DFT results

[r2SCAN+rVV10] isolated slab with 8 metal-atom layers built from bulk ferroelectric Pca21 ZrO2 in the (011) orientation, polar direction c, N-for-O substitution on the positive side and F-for-O on the negative side, each at 1 per 38 Å² (remark: not checked against measurements): vacuum-level shift on going from the negatively to the positively polarised face = -0.20 eV